Simulation summary

Task: estimate the r2SCAN+rVV10 result for H2O adsorbed on a full inhibitor layer of pyrrole (bound by pyrrole → C4H4N* + ½ H2; 4.0 per nm²) on bare copper(111) (1.48 nm² cell) (remark: includes a rearrangement of the surface).
Answer: closest O···Cu contact, O of the molecule to Cu of the surface 2.10 Å, closest H···N contact, H of the molecule to N of the surface 1.66 Å, Δd_max(O–H)/d0 upon adsorption 5 % and Bader net charge of the adsorbate -0.01 e